compound	symmetry	method	remark	result	experiment
Nb₂MoAl	Ama2	r²SCAN	-	density 7.721 g/cm^3; average nearest-neighbor distance 2.616 Å; a 5.104 Å; lattice constant b 7.194 Å; cell length c 7.233 Å; mean Nb–neighbor distance (14 nearest neighbors) 2.966 Å	-
Lu₂Ni₂Sn	P4/mbm	r²SCAN	-	density 10.50 g/cm^3; average nearest-neighbor distance 2.666 Å; a 7.210 Å; cell length c 3.566 Å; mean Lu–neighbor distance (6 nearest neighbors) 2.782 Å	-
ScNi₂Pt₂Au	Imm2	r²SCAN	-	density 13.88 g/cm^3; average nearest-neighbor distance 2.592 Å; a 4.864 Å; lattice constant b 5.292 Å; cell length c 6.966 Å; mean Ni–neighbor distance (6 nearest neighbors) 2.479 Å	-
LaLu₂NbO₇	Cmcm	HSE	-	density 7.867 g/cm^3; average nearest-neighbor distance 2.078 Å; a 10.51 Å; lattice constant b 7.399 Å; cell length c 7.529 Å; mean La–neighbor distance (4 nearest neighbors) 2.416 Å	-
ordered Si₀.₂₅Ge₀.₇₅S	Cm	r2SCAN+D3(BJ)	-	density 3.308 g/cm^3; average nearest-neighbor distance 2.199 Å; a 6.795 Å; lattice constant b 8.168 Å; cell length c 6.979 Å; conventional unit-cell parameter β 104.1 °	-
Ta₂VCo₃	P6₃/mmc	r²SCAN	-	density 12.62 g/cm^3; average nearest-neighbor distance 2.485 Å; a 4.865 Å; cell length c 7.571 Å; mean Co–neighbor distance (12 nearest neighbors) 2.602 Å	-
FrNa2Li2CuP2	C2/m	HSE	-	density 3.343 g/cm^3; average nearest-neighbor distance 2.670 Å; a 9.196 Å; lattice constant b 5.312 Å; cell length c 8.979 Å; conventional unit-cell parameter β 112.3 °	-
Pb₂Ca₂SbBiS	I4mm	HSE	-	density 6.290 g/cm^3; average nearest-neighbor distance 2.854 Å; a 5.098 Å; cell length c 17.42 Å; average nearest-neighbor distance for lead atoms 2.954 Å	-
Sn2GeBr6	P-31m	r2SCAN+rVV10	-	density 4.503 g/cm^3; average nearest-neighbor distance 2.865 Å; a 7.269 Å; cell length c 6.362 Å; mean Sn–neighbor distance (6 nearest neighbors) 2.988 Å	-
Cs₄HF₂Br	Pmmm	HSE	-	density 3.846 g/cm^3; average nearest-neighbor distance 3.138 Å; a 4.520 Å; lattice constant b 6.708 Å; cell length c 9.262 Å; mean H–neighbor distance (6 nearest neighbors) 3.126 Å	-
Bi₂VSbO₈	I4̄	r²SCAN	-	density 7.524 g/cm^3; average nearest-neighbor distance 1.909 Å; a 5.244 Å; cell length c 11.54 Å; mean V–neighbor distance (4 nearest neighbors) 1.732 Å; mean Sb–neighbor distance (4 nearest neighbors) 1.888 Å	-
MgIn₂Y₃Zn₃	Amm2	r²SCAN	-	density 5.958 g/cm^3; average nearest-neighbor distance 2.867 Å; a 4.356 Å; lattice constant b 12.59 Å; cell length c 7.289 Å; mean Mg–neighbor distance (12 nearest neighbors) 3.135 Å	-
Mn4BrClI10	Imm2	r2SCAN+rVV10	-	density 4.984 g/cm^3; average nearest-neighbor distance 2.667 Å; a 11.98 Å; lattice constant b 13.18 Å; cell length c 6.768 Å; mean Cl–neighbor distance (2 nearest neighbors) 2.418 Å	-
NaLi3B4C4	P-6m2	r²SCAN	-	density 2.272 g/cm^3; average nearest-neighbor distance 1.873 Å; a 5.519 Å; cell length c 3.742 Å; mean Na–neighbor distance (18 nearest neighbors) 2.562 Å; mean Li–neighbor distance (18 nearest neighbors) 2.557 Å	-
Tl₃CdBi	P2₁/m	GGA-PBEsol	-	density 11.10 g/cm^3; mean Bi–neighbor distance (12 nearest neighbors) 3.481 Å	-
SrHBr₂	Pm	r²SCAN	-	density 3.872 g/cm^3; average nearest-neighbor distance 2.422 Å; a 5.935 Å; lattice constant b 4.706 Å; cell length c 8.073 Å; conventional unit-cell parameter β 109.1 °	-
Ca2Pb4Se3S3	Pmmm	HSE	-	density 6.348 g/cm^3; average nearest-neighbor distance 2.965 Å; a 4.230 Å; lattice constant b 6.018 Å; cell length c 12.76 Å; mean S–neighbor distance (6 nearest neighbors) 3.004 Å	-
Al₂SnTe	I4̄2d	HSE	-	density 4.122 g/cm^3; average nearest-neighbor distance 2.670 Å; a 6.215 Å; cell length c 12.53 Å; mean Sn–neighbor distance (4 nearest neighbors) 2.642 Å	-
Ag₂FeSnS₄	Pmn2₁	GGA-PBEsol	not the ground state	density 4.902 g/cm^3; average nearest-neighbor distance 2.333 Å; a 7.746 Å; lattice constant b 6.924 Å; cell length c 6.550 Å; mean S–neighbor distance (4 nearest neighbors) 2.431 Å	Ag2FeSnS4 (hocartite, I-42m): density = 4.77 g/cm³ (calculated for ideal formula, X-ray cell)
Pd₅Au₃	Cmmm	r²SCAN	-	density 14.70 g/cm^3; average nearest-neighbor distance 2.804 Å; a 7.974 Å; lattice constant b 8.026 Å; cell length c 3.963 Å; mean Au–neighbor distance (12 nearest neighbors) 2.823 Å	-
NbMo₂WIr₈Al₄	I4/mmm	r²SCAN	-	density 15.39 g/cm^3; average nearest-neighbor distance 2.626 Å; a 5.709 Å; cell length c 14.00 Å; mean W–neighbor distance (12 nearest neighbors) 2.789 Å; mean Nb–neighbor distance (12 nearest neighbors) 2.802 Å	-
ordered IrSbTe₀.₇₅S₀.₂₅	R3	HSE	-	density 10.96 g/cm^3; average nearest-neighbor distance 2.602 Å; a 8.907 Å; cell length c 11.05 Å; mean Te–neighbor distance (4 nearest neighbors) 2.666 Å; mean S–neighbor distance (4 nearest neighbors) 2.586 Å	-
ordered PbHf₀.₅Zr₀.₅O₃	R3̄	HSE	-	density 9.308 g/cm^3; average nearest-neighbor distance 2.176 Å; a 5.828 Å; cell length c 14.19 Å; mean Zr–neighbor distance (6 nearest neighbors) 2.097 Å; mean Hf–neighbor distance (6 nearest neighbors) 2.076 Å	-
In₆BiSb₂Se₃	C2/m	GGA-PBEsol	-	density 7.252 g/cm^3; average nearest-neighbor distance 2.939 Å; a 13.20 Å; lattice constant b 5.980 Å; cell length c 8.401 Å; conventional unit-cell parameter β 107.8 °	-